DFT results

Q: What does r²SCAN+D4 give for phosphorus-site arsenic (As(P)) (site 2 of 2) in KMg2NaP2 [P4mm, tetragonal] (sublattice concentration 1/8)?
A: The calculated widest gap near the Fermi level is 1.964 eV and the calculated gap between filled and empty levels is 1.964 eV.

Task: estimate the PBEsol+SOC result for a (001) thin film of SnTiZr (~8 Å thick, indexed on the ordered crystal's axes, outermost Sn replaced by Ga).
Answer: net moment 0.3 μB/atom

Task: estimate the GGA-PBEsol result for the Ag4AlAu(010) surface [Cmmm, orthorhombic] (18.8 Å thick film) (remark: doubtful: the k-mesh, or the interpolation on it, may be too coarse).
Answer: work function 4.5 eV

Task: estimate the rev-vdW-DF2 result for titanium-site hafnium (Hf(Ti)) (next to 1 Ru) in RuTaTi4 [C2/m, monoclinic] (sublattice concentration 1/24).
Answer: density of states within about 0.4 eV of the Fermi level 1.183 states/eV per atom